Calculated properties

Crystal  System  Theory  Remark  Result
reaction IrCl* → Ir* + Cl* on Al/Ir-terminated IrAl(110) precovered with 3.9 I per nm²  slab area 1.02 × 10⁻¹⁴ cm² per cell  harmonic transition-state theory on rev-vdW-DF2  this method missed its lab check on clean surfaces' barriers  log₁₀ of the forward rate constant k_f (s⁻¹) at 200 °C 7.3; log₁₀ of the forward rate constant k_f (s⁻¹) at 300 °C 8.2; log₁₀ of the forward rate constant k_f (s⁻¹) at 400 °C 8.9; log₁₀(k_−1/s⁻¹), reverse step, per site with θ = 1 for each reacting adsorbate, T = 300 °C 10.2
hydroxylated (1̄11) surface of monoclinic HfO₂ with 2.3 terminal OH/nm² and 2.3 bridging OH/nm²  band of the O-H stretch of hydrogen-bonded OH bonded to two Hf (the higher in wavenumber of 2 such; one mode per cell) at the reacting site after the step O-H* + MoOCl4 → O-MoOCl3* + HCl, computational cell 1.3 nm² in area  r2SCAN+rVV10  other bonds also changed, which the equation doesn't show; the product may have lower forms  average bond length for the stretching mode 0.980 Å; bond-parallel Cartesian force constant k_∥ between the two bonded atoms 40.8 eV/Å²; H···O hydrogen bond distance 1.92 Å